First-principles data

Task: estimate the r2SCAN on r2SCAN+rVV10 geometries result for a surface Mo atom (bonded to 10 Mo, and to O of the adsorbate; 0.1 Å above the adsorbate-free surface's top heavy atom) beside intact adsorbed RuCpEt(CO)2 on bare Mo(110) (coverage 0.89 per nm²).
Answer: ground-state partial charge on Mo from Bader analysis 0.24 e and final-state Bader charge of Mo, including the core-hole charge -0.19 e